Simulation summary

## Ga_Mo in the outermost atomic layer of Mo(100)
rev-vdW-DF2 results
Ga height above the topmost atoms of the clean surface: 0.13 Å
displacement Δr of Ga from its nominal lattice site: 0.26 Å
Ga–Mo NN distance: 2.75 Å
partial charge on Ga from Bader analysis: -0.22 e
maximum host-atom displacement: 0.24 Å

## an adlayer of atomic F on Mo/Si-terminated tetragonal MoSi2(110), 1.25 nm² cell
optB88-vdW//rev-vdW-DF2 results
remark: not checked against measurements; at best metastable in rev-vdW-DF2
adlayer formation energy per adsorbate at 16.8/nm², with gas-phase F2 as the reference state: -3.24 eV

## isolated ruthenium adatom on a two-layer pseudomorphic ruthenium film on the (111) surface of rhodium
DFT-PBEsol results
remark: not checked against measurements; the added element's arrangement is assumed
hopping barrier along the easiest diffusion direction: 0.598 eV

## amorphous HfO2 with 6.7 OH per nm², reaction O-H* + Hf(NMe2)4 → O-Hf(NMe2)3* + HNMe2 (Hf(NMe2)4 = tetrakis(dimethylamido)hafnium) at a full inhibitor layer of hexanethiol (bound by HexSH + OH* → C6H13S* + H2O; 4.2 per nm²), less one molecule per cell,, 1.19 nm² cell
optB88-vdW//r2SCAN+rVV10 results
remark: not checked against measurements; one patch of a glass that a learned potential made
adsorbed-product state energy with respect to the isolated reactants: -0.08 eV

## SiH2Cl/C49-TiSi2(021) (Si-terminated, a < c < b)
r2SCAN+rVV10//rev-vdW-DF2 results
remark: the same calculation in rev-vdW-DF2 missed its lab check
formation energy w.r.t. SiH4(g) + HCl(g) + H2(g): -1.84 eV

## SiOCH model surface of methylated a-SiO2 (2.8 Si-CH3/nm², 1.4 OH/nm²), reaction O-H* + Ru(acac)2(CO)2 → O-Ru(acac)(CO)2* + Hacac (Ru(acac)2(CO)2 = bis(acetylacetonato)dicarbonylruthenium) at a full inhibitor layer of (dimethylamino)trimethylsilane (bound by SiMe3(NMe2) + H* → SiC3H9* + C2H7N; 0.7 per nm²), in-plane cell area 1.45 nm²
rev-vdW-DF2//r2SCAN+rVV10 results
remark: not checked against measurements; one patch of a glass that a learned potential made; the slab may have a lower form
adsorbed-product state energy with respect to the isolated reactants: 0.43 eV
overall energy change of reaction from isolated reactants to isolated products: 1.57 eV

## gaseous RuF6, name: ruthenium hexafluoride
binary-encounter-Bethe (BEB) theory on Hartree-Fock orbitals with an ωB97M-V threshold results
remark: not checked against measurements; its ionization threshold is unsure; Hartree-Fock's electronic state may differ from DFT's
total electron impact ionisation cross-section at 200 eV: 8.31 Å²
total electron impact ionisation cross-section at 500 eV: 5.74 Å²
total electron impact ionisation cross-section at 1000 eV: 3.72 Å²

## isolated neutral P–Zn atom pair, lowest-lying state found, taken as positive with the positive pole at Zn
scalar-relativistic r2SCAN results
μ at 1.8 Å separation: 3.06 D
μ at 2 Å separation: 3.41 D
μ at 2.2 Å separation: 0.44 D

## Cr3Si (space group Pm-3n), randomly placed Cr atoms on Si sites, 6.2 per 100 lattice sites, or 25% of the Si sites, atoms at rest, averaged over directions
r2SCAN + Kubo-Greenwood on PBEsol geometries results
remark: not checked against measurements
residual electrical resistivity: 71.3 μΩ cm
ratio of residual resistivity ρ_0 to defect content: 11 μΩ cm per % of sites

## gas-phase ion-pair formation e⁻ + WCpH → WCp⁺ + H⁻ + e⁻
B2GP-PLYP-D3(BJ)//ωB97X-D3(BJ) results
remark: not checked against measurements; a ground state's spin is unsure
thermochemical threshold at 0 K: 9.31 eV

## silicon (100) surface, 2×1 dimer reconstruction, with one hydrogen atom on each dimer atom, reaction [C4H9O3P]H* + Ru(EtCp)2 → [C4H9O3P]Ru(EtCp)* + EtCpH (Ru(EtCp)2 = bis(ethylcyclopentadienyl)ruthenium) at a full inhibitor layer of butylphosphonic acid (bound by BuPO3H2 + H* → PC4H10O3* + H2; 5.1 per nm²), less one molecule per cell,, 1.18 nm² supercell, gas pressure 10 Pa
transition-state theory on r2SCAN+rVV10 results
remark: not checked against measurements; a higher saddle may lie on the way; with estimated vibrations
lg(r_net / s⁻¹) per site, competing pathways excluded, T = 150 °C: -42.9
lg(r_net / s⁻¹) per site, competing pathways excluded, T = 250 °C: -35.3
lg(r_net / s⁻¹) per site, competing pathways excluded, T = 350 °C: -30.1

## monoclinic (P21/c) HfO2 with uncompensated vacancies on 4.69% of the O sites, stress-free, Hf32O61 cell
r2SCAN+rVV10 results
Z*(Hf), mean: 5.02 e
Z*(O), mean: -2.63 e